Within QSGW, orthorhombic HgO (Cmcm) is found to have a computed band gap of 3.75 eV. In experiments on HgO (Pnma), the band gap is 2.19 eV (photoconductivity).

Within r²SCAN+U+rVV10, monoclinic Mn₃O₅ (C2/c) is found to have a cell volume per atom of 10.1 Å3/atom.

Within r²SCAN, cubic Ba₃Ir₄Pb₄ (I4̄3m) is found to have a ρ of 11.27 g/cm3, a decomposition energy ΔE_d (compound minus competing phases) of 155 meV atom⁻¹, a cohesive energy (E_coh) of 4.48 eV per atom and a DOS at E_F of 0.79 per eV per atom.

Within r²SCAN, BeAl2S4 (I-4) is found to have a computed band gap of 3.37 eV.

Within r²SCAN, rhombohedral Th₂Ti₄H₁₃ (R3) is found to have a heat of formation of -0.52 eV per atom.

trigonal CsNaBa₂U₂O₉ (P3̄m1) was studied in r²SCAN, where its cell volume per atom equals 16.6 Å3/atom.

orthorhombic TlCuTe₄ (P2₁2₁2₁) was studied in HSE, where its computed minimum vertical gap between the valence and conduction bands equals 0.68 eV.

Within r²SCAN, monoclinic La₂Ti₂Ge₂O₁₁ (C2/m) is found to have a cell volume per atom of 11.7 Å3/atom.